{"formula": "Al3GaO6", "sg": "R3", "case": "neutral V_Ga defect, 40-atom simulation cell", "xc": "PBEsol", "total magnetic moment per cell [μB]": 3, "largest atomic spin magnetic moment [μB]": 0.388}
{"formula": "Al2AsSb", "sg": "R3m", "case": "neutral V_Al defect (next to 1 As and 3 Sb), 28-atom simulation cell", "xc": "PBEsol", "remark": "doubtful", "total magnetic moment per cell [μB]": 0.103, "largest atomic spin magnetic moment [μB]": 0.008}
{"formula": "Li8SnO6", "sg": "R-3", "case": "Pb substituting for Li (3-fold site), 12.5% Pb", "xc": "PBE", "total magnetic moment per cell [μB]": 1, "largest atomic spin magnetic moment [μB]": 0.394}
{"formula": "Al2In2ScYN6", "sg": "P3m1", "case": "neutral V_N defect (site 2 of 6), 36-atom simulation cell", "xc": "PBEsol", "remark": "doubtful", "total magnetic moment per cell [μB]": 0.191, "largest atomic spin magnetic moment [μB]": 0.009}
{"formula": "AlGa2In3As6", "sg": "P3m1", "case": "neutral Ga_i defect, 36-atom simulation cell", "xc": "PBE", "remark": "doubtful", "total magnetic moment per cell [μB]": 0.324, "largest atomic spin magnetic moment [μB]": 0.047}
{"formula": "Zn5HgSeTe5", "sg": "P3m1", "case": "Cu_Zn defect (site 2 of 5), substitution level 1/15", "xc": "RPBE", "remark": "doubtful: the moment doesn't fit the electron count, so bands are partly filled on this k-mesh", "total magnetic moment per cell [μB]": 0.503, "largest atomic spin magnetic moment [μB]": 0.082}
{"formula": "GeSi2", "sg": "P3m1", "case": "As_Si defect (next to 4 Si), substitution level 1/16", "xc": "PBEsol", "remark": "doubtful: the moment doesn't fit the electron count, so bands are partly filled on this k-mesh", "total magnetic moment per cell [μB]": 0.556, "largest atomic spin magnetic moment [μB]": 0.027}
{"formula": "SnC", "sg": "P63mc", "case": "neutral C interstitial, 36-atom cell", "xc": "PBE+D3(BJ)", "total magnetic moment per cell [μB]": 1.944, "largest atomic spin magnetic moment [μB]": 0.686}